Q: What does PBEsol on r2SCAN geometries give for W impurity in Ru2Al3 intermetallic (#139) (rich limits from the elemental reference phases or the onset of spontaneous vacancy formation, neglecting secondary compound phases) (remark: the same calculation in r2SCAN missed its lab check; this route is in doubt)?
A: The equilibrium activation energy for diffusion by the Ru vacancy mechanism, relative to its most stable site (Ru-rich limit) is 8.03 eV and the activation energy for Ru-vacancy-mediated diffusion at equilibrium under Al-rich conditions, referenced to the most stable site is 3.81 eV.

Task: estimate the RPBE on r2SCAN geometries result for Mo impurity in ruthenium silicide (RuSi) (#221) (rich limits from the elemental reference phases or the onset of spontaneous vacancy formation, neglecting secondary compound phases) (remark: the same calculation in r2SCAN missed its lab check; may not be converged with the cell's size; this route is in doubt).
Answer: equilibrium activation energy for diffusion by the Ru vacancy mechanism, relative to its most stable site (Ru-rich limit) 4.44 eV and activation energy for Ru-vacancy-mediated diffusion at equilibrium under Si-rich conditions, referenced to the most stable site 3.97 eV

Task: estimate the optB86b-vdW on r2SCAN geometries result for Sc impurity in RuAl intermetallic (#221) (rich limits from the elemental reference phases or the onset of spontaneous vacancy formation, neglecting secondary compound phases) (remark: the same calculation in r2SCAN missed its lab check; this route is in doubt).
Answer: equilibrium activation energy for diffusion by the Ru vacancy mechanism, relative to its most stable site (Ru-rich limit) 5.00 eV, activation energy for Al-vacancy-mediated diffusion at equilibrium under Ru-rich conditions, referenced to the most stable site 5.43 eV, activation energy for Ru-vacancy-mediated diffusion at equilibrium under Al-rich conditions, referenced to the most stable site 2.45 eV and equilibrium activation energy for diffusion by the Al vacancy mechanism, relative to its most stable site (Al-rich limit) 7.91 eV